Crystal, Symmetry, Case, observed, Method, Ionisation energy [eV]
HfNAt, -, sheet, -, SOGGA, 5.03
orthorhombic BiF3 (001) surface, Cmcm, 10.9 Å film, -, HISS+SOC, 9.86
hexagonal CsRbY2Se4 (11-20) surface, P-6m2, 6.3 Å film, -, r2SCAN meta-GGA, 4.14
Fr2KYBr6, Fm-3m, "(110) surface, 16.5 Å film", -, r2SCAN meta-GGA, 6.49
trigonal SrCaCu2P2 (11-20) surface, P-3m1, 6.0 Å film, -, HSE06 hybrid DFT, 4.19
rhombohedral YZnAsO (11-20) surface, R-3m, 9.8 Å film, -, r2SCAN+D3(BJ)-ATM, 4.16
orthorhombic HgSe (100) surface, Pmmn, 10.8 Å film, HgSe (F-43m): ionisation energy = 5.8 eV (photoelectric threshold), TASK, 5.64
monoclinic TiBr2, C2/m, "freestanding sheet, 4 layers", -, DFT-LDA, 4.40
Sn3Si6C, Imm2, "(010) surface, 3.9 Å film", -, DFT (PBEsol), 4.78
monoclinic Pb5S2SeTe2 (010) surface, C2/m, 8.7 Å film, -, r2SCAN meta-GGA, 4.83
CdZnS2, -, "film with its surfaces parallel to the (110) planes, about 10 Å thick ({21-30} on the underlying hexagonal axes), with Se for the outermost S", -, HSE06 hybrid DFT, 6.33
hexagonal ZrSeTe, P6_3mc, "freestanding sheet, 1 layer", -, r2SCAN meta-GGA, 5.02
monoclinic MgCd4SeTe4 (010) surface, Cm, 6.8 Å film, -, HSE06 hybrid DFT, 5.92
LiCaAs, -, "film with its surfaces parallel to the (001) planes, about 8 Å thick", -, SOGGA, 2.63
Zr3TiS8, R-3m, "sheet, 1 layer", -, r2SCAN+rVV10, 6.64
Mg2ZnO3, Ama2, "(010) surface, 11.9 Å film", -, DFT-LDA, 5.96
monoclinic Hg3ZnS4 (010) surface, Cm, 10.1 Å film, -, HISS+SOC, 6.54
FeGeO3 clinopyroxene, C2/c, "(001) surface, 5.0 Å film", -, HSE06 hybrid DFT, 6.01
orthorhombic Hg2SeTe (110) surface, Pmn2_1, 8.0 Å film, -, DFT (PBEsol), 5.38
trigonal As, P-3m1, "freestanding sheet, 2 layers", -, PBEsol+D3(BJ), 4.83
PbFCl-type GdOCl (100) surface, -, 3.9 Å film, -, HSE03, 7.81
monoclinic NaO2Br (010) surface, P2_1/c, 5.7 Å film, -, WC, 4.11
monoclinic InAl2P3 (010) surface, Cc, 17.8 Å film, -, DFT (PBEsol), 5.54
monoclinic Cu2CdIn2Se5 (010) surface, Cm, 8.3 Å film, -, HSE12, 5.80
monoclinic VOF3, P2_1/c, "freestanding sheet, 2 layers", -, r2SCAN+D3(BJ), 10.29
trigonal Al2B2P3As (11-20) surface, P3m1, 3.5 Å film, -, HSE06 hybrid DFT, 5.84
orthorhombic K2PtSb2 (010) surface, Cmcm, 14.5 Å film, -, HISS, 3.05
Cd2SSe, P3m1, "(11-20) surface, 4.2 Å film", -, DFT (PBEsol), 6.00
tetragonal Zn2SnSiAs4 (100) surface, I-42m, 5.7 Å film, -, HISS, 5.89
monoclinic Ba2MgB2S6 (100) surface, C2/m, 5.0 Å film, -, rSCAN, 4.45
monoclinic HfZrS4, C2/m, "freestanding sheet, 1 layer", -, rev-vdW-DF2, 6.66
Hg4ZnSe2Te3, R3m, "(11-20) surface, 6.6 Å film", -, r2SCAN meta-GGA, 5.31